Computed values

Ga₄Pt₄Ca₃ (space group I4̄3m) by r2SCAN meta-GGA → imaginary part of the interband dielectric function at 0.5 eV 65, imaginary part of the interband dielectric function at 0.75 eV 52, imaginary part of the interband dielectric function at 1 eV 54, imaginary part of the interband dielectric function at 1.25 eV 33, imaginary part of the interband dielectric function at 1.5 eV 18, imaginary part of the interband dielectric function at 2 eV 12
filled skutterudite Ru₄YP₁₂ by r2SCAN meta-GGA → imaginary part of the interband dielectric function at 3 eV 13, imaginary part of the interband dielectric function at 5 eV 17
Pd2AuSn2 (space group P-3m1) by r2SCAN meta-GGA → imaginary part of the interband dielectric function at 0.5 eV 28, imaginary part of the interband dielectric function at 0.75 eV 27, imaginary part of the interband dielectric function at 1 eV 45, imaginary part of the interband dielectric function at 1.25 eV 63, imaginary part of the interband dielectric function at 1.5 eV 32, imaginary part of the interband dielectric function at 2 eV 19
Zr₂Y (space group Cmcm) by r2SCAN meta-GGA → imaginary part of the interband dielectric function at 3 eV 15, imaginary part of the interband dielectric function at 5 eV 5.4
Zn₂Ag₃Sr₂ (space group C2/m) by r2SCAN meta-GGA → imaginary part of the interband dielectric function at 0.5 eV 58, imaginary part of the interband dielectric function at 0.75 eV 43, imaginary part of the interband dielectric function at 1 eV 33, imaginary part of the interband dielectric function at 1.25 eV 27, imaginary part of the interband dielectric function at 1.5 eV 16, imaginary part of the interband dielectric function at 2 eV 9.4
Bi₄Mg₂ScBa₂ (space group C2/m) by r2SCAN+rVV10 → imaginary part of the interband dielectric function at 3 eV 14, imaginary part of the interband dielectric function at 5 eV 7.9
Mg2ZnIn (space group P4/mmm) by r2SCAN meta-GGA → imaginary part of the interband dielectric function at 0.5 eV 29, imaginary part of the interband dielectric function at 0.75 eV 12, imaginary part of the interband dielectric function at 1 eV 11, imaginary part of the interband dielectric function at 1.25 eV 33, imaginary part of the interband dielectric function at 1.5 eV 17, imaginary part of the interband dielectric function at 2 eV 22
Sc4Ni3Ru (space group P4/mmm) by r2SCAN meta-GGA → imaginary part of the interband dielectric function at 3 eV 13, imaginary part of the interband dielectric function at 5 eV 12
Pt₅NiMg₄ (space group P4/mmm) by r2SCAN meta-GGA → imaginary part of the interband dielectric function at 3 eV 12, imaginary part of the interband dielectric function at 5 eV 5.3
Al₂Ir₃Fe (space group P4/mmm) by r2SCAN meta-GGA → imaginary part of the interband dielectric function at 0.5 eV 21, imaginary part of the interband dielectric function at 0.75 eV 20, imaginary part of the interband dielectric function at 1 eV 23, imaginary part of the interband dielectric function at 1.25 eV 19, imaginary part of the interband dielectric function at 1.5 eV 21, imaginary part of the interband dielectric function at 2 eV 17
GaRhSr₂ (space group R3m) by r2SCAN+rVV10 → imaginary part of the interband dielectric function at 3 eV 5.3, imaginary part of the interband dielectric function at 5 eV 1.8
SnGa₂Pd₉ (space group P4/mmm) by r2SCAN meta-GGA → imaginary part of the interband dielectric function at 0.5 eV 33, imaginary part of the interband dielectric function at 0.75 eV 23, imaginary part of the interband dielectric function at 1 eV 23, imaginary part of the interband dielectric function at 1.25 eV 30, imaginary part of the interband dielectric function at 1.5 eV 40, imaginary part of the interband dielectric function at 2 eV 35
ScPdAl4 (space group Cmcm) by r2SCAN meta-GGA → imaginary part of the interband dielectric function at 3 eV 17, imaginary part of the interband dielectric function at 5 eV 7.2
AgTi₄N₂ (space group Cmcm) by r2SCAN meta-GGA → imaginary part of the interband dielectric function at 0.5 eV 53, imaginary part of the interband dielectric function at 0.75 eV 53, imaginary part of the interband dielectric function at 1 eV 42, imaginary part of the interband dielectric function at 1.25 eV 32, imaginary part of the interband dielectric function at 1.5 eV 25, imaginary part of the interband dielectric function at 2 eV 18
LaRh3SnB (space group Cmcm) by r2SCAN meta-GGA → imaginary part of the interband dielectric function at 0.5 eV 26, imaginary part of the interband dielectric function at 0.75 eV 32, imaginary part of the interband dielectric function at 1 eV 29, imaginary part of the interband dielectric function at 1.25 eV 28, imaginary part of the interband dielectric function at 1.5 eV 25, imaginary part of the interband dielectric function at 2 eV 19
Co₅VTi₄ (space group P4/mmm) by r2SCAN meta-GGA → imaginary part of the interband dielectric function at 0.5 eV 43, imaginary part of the interband dielectric function at 0.75 eV 22, imaginary part of the interband dielectric function at 1 eV 16, imaginary part of the interband dielectric function at 1.25 eV 13, imaginary part of the interband dielectric function at 1.5 eV 17, imaginary part of the interband dielectric function at 2 eV 20
In₂Pd₄LaSr (space group P6̄m2) by r2SCAN meta-GGA → imaginary part of the interband dielectric function at 3 eV 7.8, imaginary part of the interband dielectric function at 5 eV 4.3
GaV₆P (space group Pm3̄) by r2SCAN meta-GGA → imaginary part of the interband dielectric function at 0.5 eV 83, imaginary part of the interband dielectric function at 0.75 eV 51, imaginary part of the interband dielectric function at 1 eV 45, imaginary part of the interband dielectric function at 1.25 eV 45, imaginary part of the interband dielectric function at 1.5 eV 30, imaginary part of the interband dielectric function at 2 eV 31
ordered Ca₂In₀.₅Al₀.₅ (space group C2/c) by r2SCAN meta-GGA → imaginary part of the interband dielectric function at 3 eV 5.0, imaginary part of the interband dielectric function at 5 eV 4.3
Fe₅B₃ (space group I4/mcm) by r2SCAN meta-GGA → imaginary part of the interband dielectric function at 3 eV 13, imaginary part of the interband dielectric function at 5 eV 8.3
Mg2Pd2In (space group R-3m) by r2SCAN meta-GGA → imaginary part of the interband dielectric function at 3 eV 9.6, imaginary part of the interband dielectric function at 5 eV 4.9
Ag₂Ba₄O (space group I4/mmm) by r2SCAN meta-GGA → imaginary part of the interband dielectric function at 3 eV 6.2, imaginary part of the interband dielectric function at 5 eV 3.7
Y₃Si₂ (space group P4/mbm) by r2SCAN meta-GGA → imaginary part of the interband dielectric function at 3 eV 10, imaginary part of the interband dielectric function at 5 eV 9.2
AuAg₂La₈ (space group C2/m) by r2SCAN meta-GGA → imaginary part of the interband dielectric function at 3 eV 7.6, imaginary part of the interband dielectric function at 5 eV 4.1
InY₃Te (space group P2₁/m) by r2SCAN+rVV10 → imaginary part of the interband dielectric function at 0.5 eV 52, imaginary part of the interband dielectric function at 0.75 eV 31, imaginary part of the interband dielectric function at 1 eV 22, imaginary part of the interband dielectric function at 1.25 eV 20, imaginary part of the interband dielectric function at 1.5 eV 18, imaginary part of the interband dielectric function at 2 eV 12
SnPt₈ (space group I4/mmm) by r2SCAN meta-GGA → imaginary part of the interband dielectric function at 0.5 eV 103, imaginary part of the interband dielectric function at 0.75 eV 62, imaginary part of the interband dielectric function at 1 eV 44, imaginary part of the interband dielectric function at 1.25 eV 30, imaginary part of the interband dielectric function at 1.5 eV 26, imaginary part of the interband dielectric function at 2 eV 21
Al₅Rh (space group Pmma) by r2SCAN meta-GGA → imaginary part of the interband dielectric function at 0.5 eV 37, imaginary part of the interband dielectric function at 0.75 eV 48, imaginary part of the interband dielectric function at 1 eV 59, imaginary part of the interband dielectric function at 1.25 eV 50, imaginary part of the interband dielectric function at 1.5 eV 36, imaginary part of the interband dielectric function at 2 eV 36
Sn₄Pt₄Sr₃ (space group I4̄3m) by r2SCAN meta-GGA → imaginary part of the interband dielectric function at 0.5 eV 44, imaginary part of the interband dielectric function at 0.75 eV 48, imaginary part of the interband dielectric function at 1 eV 43, imaginary part of the interband dielectric function at 1.25 eV 35, imaginary part of the interband dielectric function at 1.5 eV 24, imaginary part of the interband dielectric function at 2 eV 12
YPd5Ga2 (space group Immm) by r2SCAN meta-GGA → imaginary part of the interband dielectric function at 0.5 eV 37, imaginary part of the interband dielectric function at 0.75 eV 40, imaginary part of the interband dielectric function at 1 eV 35, imaginary part of the interband dielectric function at 1.25 eV 28, imaginary part of the interband dielectric function at 1.5 eV 29, imaginary part of the interband dielectric function at 2 eV 22
SnPt₄Ba₂Sb₃ (space group P4̄m2) by r2SCAN meta-GGA → imaginary part of the interband dielectric function at 3 eV 7.3, imaginary part of the interband dielectric function at 5 eV 7.6
Zn₂Rh₃Sc (space group P3̄m1) by r2SCAN meta-GGA → imaginary part of the interband dielectric function at 0.5 eV 63, imaginary part of the interband dielectric function at 0.75 eV 40, imaginary part of the interband dielectric function at 1 eV 30, imaginary part of the interband dielectric function at 1.25 eV 17, imaginary part of the interband dielectric function at 1.5 eV 17, imaginary part of the interband dielectric function at 2 eV 17
Hf₆As₂S (space group C2/m) by r2SCAN meta-GGA → imaginary part of the interband dielectric function at 3 eV 14, imaginary part of the interband dielectric function at 5 eV 9.2